Simulation summary

Calculations on InGa2Te3 (C2/m) with HSE06 yield a net spin moment of 0.00 Bohr magnetons per atom.

Calculations on MgHf2N3 (Immm) with r2SCAN yield a heat of formation of -1.76 eV per atom.